Simulation summary

When tetragonal (P42/nmc) HfO2 with La on 6.25% of the cation sites and Nb on 6.25% of the cation sites (clamped to the polar phase's (001) plane at 0% biaxial strain, in its own lowest orientation, one quasi-random Hf28La2Nb2O64 cell) is calculated with DFT-PBEsol (remark: not checked against measurements; the tetragonal cell is distorted, and is tetragonal only on average), the tr(ε_∞)/3 is 5.22.

When Sr-doped monoclinic HfO2 (P21/c) with Sr on 3.12% of cation sites and charge-compensating vacancies on 1.56% of O sites (fully relaxed Hf31SrO63 supercell, one special quasi-random structure) is calculated with DFT-r2SCAN (remark: not checked against measurements), the tr(ε_∞)/3 is 4.50.

When dual cation-doped m-Hf0.5Zr0.5O2 (P21/c) with Gd on 12.5% and Ge on 6.25% of cation sites and charge-compensating vacancies on 3.12% of O sites (fully relaxed Hf13Zr13Gd4Ge2O62 supercell, one special quasi-random structure) is calculated with DFT (LDA) (remark: not checked against measurements; the cell is held, and may deform if free), the tr(ε_∞)/3 is 4.98.

We ran DFT-r2SCAN on polar orthorhombic (Pca21) HfO2 with Ba on 6.25% of the cation sites and Mo on 6.25% of the cation sites (stress-free, one quasi-random Hf28Ba2Mo2O64 cell) (remark: not checked against measurements) and found that its tr(ε_∞)/3 is 4.86.

When polar orthorhombic (Pca21) ZrO2 with Se on 1.56% of the anion sites (fully relaxed Zr32O63Se supercell) is calculated with DFT-r2SCAN (remark: not checked against measurements), the tr(ε_∞)/3 is 5.19.

When monoclinic (P21/c) ZrO2 with Sr on 3.12% of the cation sites and Mo on 3.12% of the cation sites (stress-free, one quasi-random Zr30SrMoO64 cell) is calculated with DFT-r2SCAN (remark: not checked against measurements), the tr(ε_∞)/3 is 4.94.

When scandium-doped tetragonal ZrO2 (space group P42/nmc) with Sc on 6.25% of its cation sites and compensating vacancies on 1.56% of its O sites (0% biaxial strain relative to the polar phase's (111) plane, lowest-energy orientation for this phase, one Zr30Sc2O63 SQS cell) is calculated with DFT (LDA) (remark: not checked against measurements), the tr(ε_∞)/3 is 5.54.

We ran r2SCAN+rVV10 on (Lu, Nb) co-doped monoclinic ZrO2 (P21/c) with 3.12% Lu and 3.12% Nb on the cation sites (fully relaxed Zr30LuNbO64 supercell, one special quasi-random structure) (remark: not checked against measurements) and found that its tr(ε_∞)/3 is 4.92.

We ran DFT-PBEsol on manganese-doped tetragonal Hf0.5Zr0.5O2 (space group P42/nmc) with Mn on 9.38% of its cation sites and compensating vacancies on 4.69% of its O sites (fully relaxed Zr15Hf14Mn3O61 supercell, one special quasi-random structure) (remark: not checked against measurements; the tetragonal cell is distorted, and is tetragonal only on average) and found that its tr(ε_∞)/3 is 5.35.

When Hf0.5Zr0.5O2 with the monoclinic P21/c structure and 37.5% cationic substitution by Ti (fully relaxed Ti12Hf10Zr10O64 supercell, one special quasi-random structure) is calculated with DFT-HSE06 (remark: not checked against measurements), the tr(ε_∞)/3 is 4.86.

When dual cation-doped m-HfO2 (P21/c) with Y on 6.25% and Ti on 3.12% of cation sites and charge-compensating vacancies on 1.56% of O sites (fully relaxed Hf29Y2TiO63 supercell, one special quasi-random structure) is calculated with DFT-HSE06 (remark: not checked against measurements), the tr(ε_∞)/3 is 4.23.

We ran DFT-PBEsol on yttrium-doped tetragonal HfO2 (space group P42/nmc) with Y on 6.25% of its cation sites and compensating vacancies on 1.56% of its O sites (+1% biaxial strain relative to the polar phase's (001) plane, lowest-energy orientation for this phase, one Hf30Y2O63 SQS cell) (remark: not checked against measurements; the tetragonal cell is distorted, and is tetragonal only on average) and found that its tr(ε_∞)/3 is 4.96.